CHOH* on Ru(10-15) at an EtCp precoverage of 1.8 nm⁻² (in-plane cell area 1.69 nm²) was studied in rev-vdW-DF2 (remark: this method missed its lab check on clean surfaces), where its ΔE_f (vs. CH4(g), H2O(g), H2(g)) equals 0.80 eV.